Compound & Symmetry & System & Method & Remark & Result \\
\hline
YAB (YAl3(BO3)4) & R32 & Mg on Y's site & r²SCAN with HSE06 band edges & further charges may be stable & transition level ε(-/0) measured from the VBM 1.33 eV; transition level ε(-/0) measured down from the CBM 6.03 eV \\
Hg4BeSe5 & I-4 & interstitial H & DD-RSH-CAM & - & transition level ε(0/+) measured from the VBM 0.77 eV; transition level ε(0/+) measured down from the CBM 0.00 eV \\
MgCu$_{2}$SiTe$_{4}$ & No. 121 & $\mathrm{Zn_{Cu}}$ & r²SCAN+rVV10 with HSE06 band edges & further charges may be stable & transition level ε(0/+) measured from the VBM 1.52 eV; transition level ε(0/+) measured down from the CBM 0.04 eV \\
silver gallium aluminum oxide (Ag$_{2}$GaAlO$_{4}$) & No. 164 & $\mathrm{V_{O}}$, Wyckoff position 2d (1/3, 2/3, 0.08) & hybrid DFT (HSE06) & further charges may be stable & transition level ε(+/2+) measured from the VBM 1.00 eV; transition level ε(+/2+) measured down from the CBM 1.43 eV; transition level ε(0/+) measured from the VBM 1.37 eV; transition level ε(0/+) measured down from the CBM 1.05 eV \\
fluorite calcium fluoride & - & $\mathrm{V_{Ca}}$–$\mathrm{V_{F}}$ complex & PBE0 & - & transition level ε(-/0) measured from the VBM 1.87 eV; transition level ε(2-/-) measured from the VBM 9.36 eV \\
Cd4TeSe2S & I-42m & Cd vacancy & hybrid DFT (HSE06) & - & transition level ε(0/2+) measured from the VBM 0.50 eV; transition level ε(0/2+) measured down from the CBM 1.05 eV; transition level ε(2-/0) measured from the VBM 0.88 eV; transition level ε(2-/0) measured down from the CBM 0.68 eV \\
YSeO$_{3}$F & No. 11 & $\mathrm{F_{O}}$, Wyckoff position 2e at (0.08, 0.25, 0.48) & hybrid DFT (HSE06) & - & transition level ε(0/+) measured from the VBM 2.32 eV; transition level ε(0/+) measured down from the CBM 3.18 eV; transition level ε(-/0) measured from the VBM 3.31 eV; transition level ε(-/0) measured down from the CBM 2.19 eV \\
Y4GeO8 & Pnma & Ge on Y's site, site 8d at 0.1 0.01 0.53 & r²SCAN with HSE06 band edges & - & transition level ε(-/+) measured from the VBM 3.01 eV; transition level ε(-/+) measured down from the CBM 1.99 eV \\